DFT results

Sm2Co15Ga2 (R-3m), (10-10) surface
functional: r2SCAN
work function Φ: 3.98 eV

BiInTe (P-3m1), (01-13) surface
functional: r2SCAN+rVV10
work function Φ: 3.96 eV

La2Pd4Ga3 (Cmce), (150) surface
functional: r2SCAN
work function Φ: 3.38 eV

tetragonal CuLa₃N₃ (P4/mmm), (1 1 0) surface
functional: r2SCAN
work function Φ: 1.82 eV

triclinic Zn₂Zr₁₃ (P1̄), (0 3 2) surface
functional: r2SCAN
work function Φ: 3.86 eV

tetragonal AlPt₄La₂Si₃ (P4̄m2), (1 1 2) surface
functional: r2SCAN
work function Φ: 3.76 eV

tetragonal AlPt₂CaSi (P4/nmm), (2 0 1) surface
functional: r2SCAN
work function Φ: 3.71 eV

Hf10Ga3Sb3 (Fmm2), (100) surface
functional: r2SCAN
work function Φ: 3.66 eV

tetragonal Pd₂YSi₂ (I4/mmm), (1 0 1) surface
functional: r2SCAN+rVV10
work function Φ: 3.51 eV

trigonal AlCo₂ (P3̄m1), (0001) surface
functional: r2SCAN
work function Φ: 4.17 eV

cubic PdZn₇Y₁₆S₃₂ (P4̄3m), (1 0 0) surface
functional: r2SCAN
work function Φ: 5.50 eV

orthorhombic IrZrHf (Fmmm), (1 3 1) surface
functional: r2SCAN
work function Φ: 4.05 eV